| compound | system | theory | remark | result |
|---|---|---|---|---|
| amorphous mixed oxide of indium, gallium and zinc in the atomic proportions 1:3:2 | Zn atom (bonded to 4 O; 2.91 Å from the defect) at interstitial H (charge -1; as H on metal; nearest metals In at 1.8 Å, Zn at 2.2 Å, Zn at 2.9 Å, Zn at 2.9 Å and Ga at 3.1 Å) | r²SCAN | such values missed their lab check; a learned potential made the glass; usually not the lowest form at this charge; includes a lasting rearrangement of the glass | C_Q(⁶⁷Zn) 22.1 MHz; electric field gradient asymmetry parameter 0.29 |
| amorphous mixed oxide of indium, gallium and zinc in the atomic proportions 10:1:1 | O atom (bonded to 2 In and 1 Zn; 3.36 Å from the defect) at an O vacancy holding one H (charge -1; as H on metal; the missing O was bonded to 3 In; nearest metals In at 2.1 Å, In at 2.1 Å, In at 3.1 Å, In at 3.6 Å and Ga at 3.7 Å) | LAK on r2SCAN geometries | such values missed their lab check; a learned potential made the glass; it may ionize in a larger cell; metals trap two of the electrons, and in HSE06 such forms are almost never as stable as charge +1; includes a lasting rearrangement of the glass | ¹⁷O C_Q 4.14 MHz |
| AlEt3 adsorbed on bare Ru(0001) | coverage 0.99 per nm², intact | r2SCAN+rVV10 | partly dissociated, with a bond stretched by over 18% | substrate deformation energy E_def,sub 0.27 eV; distortion energy of the adsorbate, E_dist,ads 3.30 eV; adsorbate-surface interaction energy relative to the deformed fragments -6.51 eV; adsorption energy contribution from nonlocal vdW correlation -0.91 eV |
| two-atom system of uncharged Al and Hf in free space | lowest electronic state found, relative to the separate atoms | scalar-relativistic MP2 | not checked against measurements; lacks spin-orbit coupling, which matters here | interaction potential at an internuclear distance of 0.9 Å 173.2 eV; interaction potential at an internuclear distance of 1 Å 113.5 eV; interaction potential at an internuclear distance of 1.1 Å 74.27 eV; interaction potential at an internuclear distance of 1.2 Å 48.42 eV; interaction potential at an internuclear distance of 1.3 Å 31.78 eV; interaction potential at an internuclear distance of 1.4 Å 20.91 eV |
| clean GaN(0001)-2×2 with Ga adatoms | reaction HCl(g) → Cl* + H* (dissociative adsorption; Cl goes to the Ga adatom and H to the Ga rest atom) at an adatom and the nearest rest atom (bare Ga and bare Ga), 1.05 nm² cell | r2SCAN+rVV10 | - | Cl-Ga internuclear distance across the new bond in the optimized product structure 2.15 Å; H-Ga internuclear distance across the new bond in the optimized product structure 1.64 Å |
| sapphire (alumina) | C–C defect pair (C_Al–C_Al), charge +2 | r²SCAN | such values missed their lab check | initial-state E_B(defective) − E_B(pristine) for O 1s, averaged over 2 atoms 4.4 Å from the defect center 0.73 eV |
| SiO2/Si0.25Ge0.75(001) stack (unstrained substrate) | O atom (bonded to 2 Si at 1.62 to 1.63 Å with an angle of 137°; 5.7 Å into the amorphous SiO2 from the interface) in a stack | HSE | one small model of the interface; the alloy is an ordered stand-in | IAO partial charge on O in the ground state -0.92 e |
| polar orthorhombic (Pca21) HfO2 with Ba on 3.12% of the cation sites and compensating vacancies on 1.56% of the O sites | (111) film at 0% biaxial strain, one quasi-random Hf31BaO63 cell | r2SCAN+rVV10 | - | cell volume per cation 33.40 Å³; average anion off-centring along the polar direction, relative to the fluorite sites 0.290 Å; average in-plane stress (positive = tensile, negative = compressive) -0.2 GPa |
| polar orthorhombic (Pca21) Hf0.5Zr0.5O2 with Ba on 3.12% of the cation sites and compensating vacancies on 1.56% of the O sites | (111) film at -2% biaxial strain, one quasi-random Zr16Hf15BaO63 cell, single domain, axis 1 the long one and 3 along the polarization as counted from fluorite | r2SCAN+rVV10 | not checked against measurements | stiffness coefficient C11 417 GPa; stiffness coefficient C22 374 GPa; stiffness coefficient C33 361 GPa; stiffness coefficient C23 122 GPa; stiffness coefficient C13 129 GPa; stiffness coefficient C12 166 GPa |
| a-Si3N4 with 4.3 NH2/nm² and 4.3 NH/nm² | reaction N-H* + HfCl4 → N-HfCl3* + HCl at a full inhibitor layer of pivalic acid (bound by tBuCOOH + NH2* → C5H9O2* + NH3; 3.4 per nm²), less one molecule per cell,, 1.16 nm² cell | ωB97M-V//r2SCAN+rVV10 | not checked against measurements; from a constrained structure, not a true saddle; its edge-sharing tetrahedra may be unusually reactive; one patch of a glass that a learned potential made; the slab has a lower form; the true top may be higher | ΔE_TS (vs. separated reactants) 0.32 eV; energy barrier with respect to the adsorbed state 2.02 eV; change in transition-state energy on inhibition, inhibited minus uninhibited, most favourable site on each surface 1.64 eV |
| baddeleyite (zirconia) | As atom occupying a Zr lattice site (As_Zr), charge 0, spin 1/2, about C1 symmetry, nucleus: O with 3 Zr at 2.10 to 2.18 Å, 2.62 Å from the atom with the most spin | r2SCAN on HSE06 geometries | this charge is never the stable one | electric quadrupole interaction constant eQV_zz/h of O-17 -0.84 MHz; Voronoi spin population of the atom 0.089 electrons |
| bare (111)-oriented iridium surface | O atom (bonded to 3 Ir of the surface) of reacted N2O (split into N2 (on Ir) and O (on Ir)), coverage 0.98 per nm² | r2SCAN ΔSCF on r2SCAN+rVV10 geometries | other products may be lower | O 1s core-electron binding energy (CEBE) from E_F on a scale anchored to one measured line 530.13 eV |
| gaseous CoCl2⁺ | quintet, cation of: cobalt dichloride | ωB97X-D3(BJ) | - | ω_1 (harmonic, 4 modes in ascending order) 24 cm-1; ω_2 (harmonic, 4 modes in ascending order) 28 cm-1; ω_3 (harmonic, 4 modes in ascending order) 419 cm-1; ω_4 (harmonic, 4 modes in ascending order) 598 cm-1 |
| amorphous mixed oxide of indium, gallium and zinc in the atomic proportions 2:1:1 | O atom (bonded to 2 In and 1 Zn; 3.20 Å from the defect) at an O vacancy holding two H (charge +2; as one H on metal and a hydroxyl; the missing O was bonded to 4 In; nearest metals In at 2.0 Å, In at 2.3 Å, In at 2.4 Å, In at 2.7 Å and In at 3.6 Å) | LAK on r2SCAN geometries | such values missed their lab check; a learned potential made the glass | ¹⁷O C_Q 4.70 MHz |
| (101)-oriented α-cristobalite SiO2 with 4.9 single surface silanol groups per square nanometer | etch step (*O)3Si(OCH3) + HCl(g) → (*O)3SiCl + CH3OH(g) (HCl replacing OCH3), 1.63 nm² cell | r2SCAN+rVV10 | - | Si–Cl distance of the newly created bond at the product geometry 2.04 Å |
| amorphous In-Zn-O with In:Zn = 2:1 | O atom (bonded to 3 In and 1 Zn; to 3 In without the defect; 3.42 Å from the defect) at an O vacancy (charge +2; the missing O was bonded to 3 In and 1 Zn; nearest metals Zn at 1.9 Å, In at 2.3 Å, In at 2.6 Å, In at 2.7 Å and In at 3.2 Å) | r²SCAN | not checked against measurements; a learned potential made the glass; without the cell's charged background, about 0.2 eV higher per unit of positive charge; with the core hole its sign may differ | O 1s BE shift (initial state only) vs. mean O BE of the defect-free film -0.21 eV; defect-induced initial-state shift in the O 1s binding energy of the same atom -0.02 eV |